Compound	Space group	Theory	Remark	Result
Hf5Ga3	P63/mcm	r2SCAN meta-GGA	-	highest magnetic moment on any atom 0.16 μ_B; net magnetization 0.06 T; magnitude of the spin polarisation P at the Fermi energy 0.00 %; min(E_non-FM) − EFM 5 meV per magnetic atom
SnMn2O6	No. 162	r2SCAN+rVV10	-	modulus of elasticity in shear 125 GPa; Young's modulus E 319 GPa
AlNi4Gd (110)	No. 65	r2SCAN meta-GGA	on the GdNi side of (110), next to Gd and Ni	energy of dissociatively adsorbed H2O with adjacent fragments, using the r²SCAN functional -3.23 eV
CaYHf2N4	R-3m	r2SCAN meta-GGA	-	ρ 8.70 g/cm^3; crystal binding energy relative to isolated atoms 6.67 eV/atom; DOS at EF 0.147 per eV per atom
La5Ge3	No. 193	r2SCAN meta-GGA	-	formation enthalpy -0.8 eV/atom
Hf2ThO6	No. 14	r2SCAN meta-GGA	-	cell volume per atom 13 Å³/atom
Ta3C2	No. 166	r2SCAN meta-GGA	-	cell volume per atom 13 Å³/atom
V3ScO9	No. 2	r2SCAN+U	-	bulk modulus 69 GPa
MgY2Po4	No. 62	r2SCAN+rVV10	-	cell volume per atom 37 Å³/atom
Na2ThOs4Si2P2	I4/mmm	r2SCAN meta-GGA	-	cell volume per atom 18 Å³/atom
CuTi5Sb3	No. 193	r2SCAN meta-GGA	-	modulus of elasticity in shear 77 GPa; Young's modulus E 192 GPa
ZnAgLiSiO4	No. 7	r2SCAN meta-GGA	-	magnetization M 0.0 μB/atom